Calculated properties

Formula	Symmetry	System	Theory	Result
CaEuSnCl6	P3m1	element: Cl	r2SCAN+rVV10	field gradient Vzz at Cl 2.63 10²¹ V/m²; asymmetry η of the gradient at Cl 0.00; quadrupole coupling of ³⁵Cl 5.19 MHz; quadrupole resonance frequency of ³⁵Cl 2.59 MHz
diselenium dichloride	P2_1/c	-	r2SCAN+D4	field gradient Vzz at Cl 31.37 10²¹ V/m²; asymmetry η of the gradient at Cl 0.04; quadrupole resonance frequency of ³⁵Cl 31.00 MHz; quadrupole coupling of ³⁵Cl 61.97 MHz